First-principles data

Formula	Space group	System	Method	Remark	Result
zirconium telluride (ZrTe<sub>3</sub>)	P2<sub>1</sub>/m	-	r²SCAN+rVV10	-	sliding energy barrier 2.39 meV/Å²; sliding energy barrier (higher value if there are two interlayer gaps) 2.39 meV/Å²
indium protactinium vanadium oxide (In<sub>24</sub>PaV<sub>7</sub>O<sub>56</sub>)	Fmm2	-	r2SCAN	-	net spin moment 0.00 μ_B/atom
SnSeS	P21/c	-	r²SCAN+rVV10, without spin-orbit coupling, averaged at 300 K, over all directions	-	mean hole effective mass m<sub>h</sub>* 0.89 m₀
S<sub>3</sub>Sc<sub>6</sub>Se<sub>2</sub>	C2/m	-	r2SCAN	-	elongation of the Wulff polyhedron 1.01; flatness of the equilibrium crystal shape 1.005; fractional area of the dominant set of symmetry-equivalent faces on the Wulff polyhedron 67 %; mean surface energy of the equilibrium morphology 0.63 J/m^2; formation energy of a 5-nanometer particle -1.685 eV atom⁻¹; degree of sphericity of the equilibrium crystal habit 0.81
calcium silver oxide (CaAg<sub>2</sub>O<sub>4</sub>)	I4<sub>1</sub>/a	-	r²SCAN+U	-	ΔE<sub>f</sub> -1.20 eV atom⁻¹
Ag<sub>2</sub>GeMgO<sub>4</sub>	I-4	Cu interstitial defect	the study of a defect (r²SCAN, against HSE06's band edges)	-	mid-gap defect formation energy in the most favourable chemical-potential limit 1.60 eV; formation energy of the interstitial with the Fermi level at midgap, referenced to the pure element 0.29 eV
erbium gallium sulfide (Er<sub>3</sub>GaS<sub>6</sub>)	Cmc2<sub>1</sub>	(021) surface	r2SCAN	-	surface formation energy 0.63 J/m^2
zinc-blende SZn	F-43m	-	the study of doping limits (r²SCAN, against HSE06's band edges)	-	n-type dopability limit below the conduction-band minimum (CBM) 0.12 eV; E<sub>F</sub> − E<sub>V</sub> at the p-type doping limit -0.36 eV
intermetallic TaMo<sub>2</sub>(105) surface	I4/mmm	-	r²SCAN+rVV10	-	WF 4.31 eV
Er3O2F5	Pnma	interstitial H	the study of a defect (r²SCAN+rVV10, against HSE06's band edges)	-	mid-gap defect formation energy in the most favourable chemical-potential limit 1.78 eV
barium iridium oxide (Ba<sub>3</sub>IrO<sub>6</sub>)	C2/m	-	r2SCAN	-	largest atom-resolved magnetic moment 1.19 Bohr magnetons; spontaneous magnetization 0.00 T; min(E<sub>non</sub>-FM) − E<sub>FM</sub> -28 meV per magnetic atom
Cd<sub>16</sub>Hg<sub>15</sub>O<sub>16</sub>RhSe<sub>16</sub>	P1	-	r2SCAN	-	net spin moment 0.00 μ_B/atom
Ba2CdTe3	Pnma	K on Ba's site	r²SCAN+rVV10, against HSE06's band edges	-	depth ΔE of the deepest defect level from the closer of E<sub>c</sub> and E<sub>v</sub> 0.21 eV; defect acceptor level above the valence band edge 0.21 eV; classical barrier for nonradiative carrier capture 1.62 eV; photon energy at the acceptor emission maximum 1.57 eV
scandium magnesium oxide (Sc<sub>6</sub>Mg<sub>3</sub>O)	R-3m	(10-11) surface	the study of a molecule's splitting in DFT (r²SCAN, on a path from the gas that only a learned potential relaxed)	on (10−11)	E<sub>a</sub>(H<sub>2</sub>(g) dissociative adsorption, r2SCAN) 0 eV
indium vanadium oxide (In<sub>3</sub>VO<sub>6</sub>)	R-3	element: V	PBEsol+U+V (U and V by linear response)	-	PBEsol+U+V max. site moment 1.59 Bohr magnetons
intermetallic LiSrCa<sub>2</sub>	P4mm	-	r2SCAN	-	G 8 GPa; Young's modulus E 20 GPa
MgZnS2	Pna21	neutral Zn vacancy, Zn-rich	r²SCAN+rVV10	-	ΔE<sub>f</sub> 4.86 eV
Cu<sub>2</sub>PS<sub>4</sub>(001) surface	I-4	-	r2SCAN	-	surface formation energy 0.43 J/m^2
zirconium tantalum nitride (Zr<sub>3</sub>Ta<sub>3</sub>N)	Fd-3m	B interstitial defect	r2SCAN	-	binding energy of a single interstitial B atom -0.10 eV; volume change on inserting one B atom 7.9 Å^3; difference in total cell magnetic moment (with minus without one interstitial B atom) 0.00 Bohr magnetons
O<sub>5</sub>SiV<sub>2</sub>	P-1	-	HSE06	-	calculated bandgap energy 2.96 eV
Sr8Mn15AgSb16	Cm	-	r²SCAN+rVV10	-	theoretical density 5.36 g cm⁻³; energy above the convex hull of competing phases 9 meV/atom; atomisation energy per atom 3.53 eV atom⁻¹; total DOS at the Fermi energy 0.14 per eV per atom
In2GeTe	I-42d	-	PBEsol	-	G 19 GPa; Young's modulus E 49 GPa
RhPd5	P4/mmm	-	r²SCAN+rVV10	-	theoretical density 12.01 g cm⁻³; energy above the convex hull of competing phases 25 meV/atom; atomisation energy per atom 4.65 eV atom⁻¹; total DOS at the Fermi energy 1.13 per eV per atom
GeMoO<sub>2</sub>	P2/c	-	r²SCAN+U	-	net spin moment 0.00 μ_B/atom